r2SCAN gives W2Ag3Na3O6F6 (space group R-3) a F 2p PDOS per atom integrated over occupied states of 5.7 and a mean energy of the filled fluorine 2p states measured from the valence band edge of -4.39 eV.
r2SCAN+rVV10 predicts that NbFrCl6 (space group C2/c) has a Nb 4d PDOS per atom integrated over occupied states of 3.4, a Cl 3p PDOS per atom integrated over occupied states of 5.4 and a mean energy of the filled chlorine 3p states measured from the valence band edge of -1.41 eV.
r2SCAN gives SrZnGa2Si (space group Imm2) a Zn 3d PDOS per atom integrated over occupied states of 10, a DOS-weighted average of E − EF over occupied Zn 3d states of -7.74 eV, a Ga 4s PDOS per atom integrated over occupied states of 1.2, a DOS-weighted average of E − EF over occupied Ga 4s states of -7.02 eV, a Ga 4p PDOS per atom integrated over occupied states of 2.6 and a DOS-weighted average of E − EF over occupied Ga 4p states of -3.56 eV.
r2SCAN gives PdNi3Zr2HfAs4 (space group Pm) a Hf 5d PDOS per atom integrated over occupied states of 3.2, a DOS-weighted average of E − EF over occupied Hf 5d states of -3.23 eV, a Zr 4d PDOS per atom integrated over occupied states of 3.1, a DOS-weighted average of E − EF over occupied Zr 4d states of -3.02 eV, a Ni 3d PDOS per atom integrated over occupied states of 8.9 and a DOS-weighted average of E − EF over occupied Ni 3d states of -2.13 eV.
r2SCAN predicts that Al4AgSr2Ge3 (space group P-4m2) has an Ag 4d PDOS per atom integrated over occupied states of 9.8, a DOS-weighted average of E − EF over occupied Ag 4d states of -5.78 eV, an Al 3p PDOS per atom integrated over occupied states of 2.2, a DOS-weighted average of E − EF over occupied Al 3p states of -4.08 eV, a Ge 4s PDOS per atom integrated over occupied states of 1.4 and a DOS-weighted average of E − EF over occupied Ge 4s states of -9.26 eV.
r2SCAN gives CoTa (space group P63/mmc) a Ta 5d PDOS per atom integrated over occupied states of 4.1, a DOS-weighted average of E − EF over occupied Ta 5d states of -2.63 eV, a Co 3d PDOS per atom integrated over occupied states of 7.8 and a DOS-weighted average of E − EF over occupied Co 3d states of -2.14 eV.
r2SCAN gives AuRhNiTi (space group Pmmm) a Ti 3d PDOS per atom integrated over occupied states of 2.8, a DOS-weighted average of E − EF over occupied Ti 3d states of -3.12 eV, a Ni 3d PDOS per atom integrated over occupied states of 8.9, a DOS-weighted average of E − EF over occupied Ni 3d states of -1.99 eV, a Rh 4d PDOS per atom integrated over occupied states of 8.4 and a DOS-weighted average of E − EF over occupied Rh 4d states of -3.21 eV.
r2SCAN predicts that InAu3Ag2 (space group Pmmn) has an In 5p PDOS per atom integrated over occupied states of 2.6 and a DOS-weighted average of E − EF over occupied In 5p states of -3.78 eV.
r2SCAN gives Zn12Au6Ba (space group R-3m) a Ba 5p PDOS per atom integrated over occupied states of 6.0, a DOS-weighted average of E − EF over occupied Ba 5p states of -13.94 eV, an Au 5d PDOS per atom integrated over occupied states of 9.8, a DOS-weighted average of E − EF over occupied Au 5d states of -5.13 eV, a Zn 3d PDOS per atom integrated over occupied states of 10 and a DOS-weighted average of E − EF over occupied Zn 3d states of -7.55 eV.
r2SCAN gives Ag2AuIn (space group I4/mmm) an In 5p PDOS per atom integrated over occupied states of 2.5 and a DOS-weighted average of E − EF over occupied In 5p states of -3.69 eV.
r2SCAN predicts that Ta3Pt2N (space group P4132) has a Ta 5d PDOS per atom integrated over occupied states of 3.8, a DOS-weighted average of E − EF over occupied Ta 5d states of -3.07 eV, a Pt 5d PDOS per atom integrated over occupied states of 8.8, a DOS-weighted average of E − EF over occupied Pt 5d states of -4.13 eV, a N 2p PDOS per atom integrated over occupied states of 4.1 and a DOS-weighted average of E − EF over occupied N 2p states of -5.97 eV.
r2SCAN gives Ba2CaCu4O8 (space group Cmmm) a Ba 5p PDOS per atom integrated over occupied states of 5.9, a DOS-weighted average of E − EF over occupied Ba 5p states of -10.88 eV, a Cu 3d PDOS per atom integrated over occupied states of 9.2, a DOS-weighted average of E − EF over occupied Cu 3d states of -2.90 eV, an O 2p PDOS per atom integrated over occupied states of 5.2 and a DOS-weighted average of E − EF over occupied O 2p states of -2.77 eV.